First-principles data

BiY4Mg3 (11-20) surface in R-3m, 10.6 Å thin film | r2SCAN+SOC | calculated energy gap 0.00 eV
SrCaCu2P2 in P-3m1, (11-20) surface, 6.0 Å film | r2SCAN+rVV10 | conduction band minimum below the vacuum level 3.30 eV